DFT results

Compound & Symmetry & Theory & Result \\
\hline
Ag$_3$AsCl$_6$ & No. 12 & r²SCAN & atomic volume 25 A^3/atom \\
Y(OH)$_2$Cl & No. 11 & HSE06 & calculated energy gap 6.2 eV \\